Calculated properties

We ran DFT-r2SCAN on ordered Hf$_{0.5}$Zr$_{0.5}$O$_2$ (space group P$\bar{1}$) and found that its ΔH$_f$ is -3.80 eV/atom.